Calculated properties

Calculations on a Ge atom (bonded to 1 Si at 2.42 Å and 2 Ge at 2.45 to 2.60 Å; 2.0 Å from the defect's centre; 4.9 Å into the Si0.5Ge0.5 from the interface) at a Si vacancy (charge 0; 3.5 Å into the Si0.5Ge0.5 from the interface) in a stack of pseudomorphic Si0.5Ge0.5 on Si(001) with r2SCAN ΔSCF on HSE06 geometries (remark: atoms' shifts narrowly missed their lab check; one small model of the interface) yield a Ge 2p core-level shift (CLS) referenced to the same atom in the defect-free cell of -0.17 eV.